DFT results

## adsorbed MoO₂Cl₂ on bare Ru(0001), not dissociated, surface concentration 0.99E14 cm-2
vdW-DF2 results
remark: partly dissociated, with a bond stretched by over 18%; at best metastable, as a reacted form is lower in r2SCAN+rVV10
shortest Mo_ads–Ru_surf bond distance: 2.53 angstrom